DFT results

Q: What does DFT (PBE) give for Co2Cu2Al in I4/mmm?
A: The formation enthalpy is -0.07 eV atom⁻¹.

Task: estimate the LAK result for ScNbN2Br2 in Pmm2 (remark: doubtful: it includes the strain energy of another functional's geometry).
Answer: formation enthalpy -1.65 eV atom⁻¹